Computed values

| crystal | system | method | remark | migration barrier in the easiest direction minus the bulk's, plus the segregation energy [eV] |
|---|---|---|---|---|
| diffusion of the pair of substitutional Sn and a vacancy on Si sites along the (114)[1-10] symmetric tilt grain boundary in C11b MoSi2 | - | RPBE | not checked against measurements; may be too low, as the bulk's cell is small | -1.41 |
| in-plane Ir-vacancy migration at the Σ3(111)[1-10] symmetric tilt GB in IrAl (CsCl type) | - | PBEsol | not checked against measurements | -1.35 |
| diffusion of the Si vacancy along the coincidence interface of Si-terminated CoSi2(111) with Si-terminated 3C-SiC(111) | matched at 9:13 surface cells, rotated by 13.9°, SiC strained by 1.5% and 1.5% | PBEsol | the same calculation in r2SCAN missed its lab check; an idealized interface | -0.98 |
| diffusion of the Si self-interstitial along the coincidence interface of tetragonal MoSi2(110) with Ti(0001) | matched at 4:9 surface cells, rotated by 0.1°, Ti strained by 2.8% and 2.5% | PBEsol | the same calculation in r2SCAN missed its lab check; an idealized interface; metastable, as the host can rebuild around the defect; the defect probably lies lower away from the interface | -4.12 |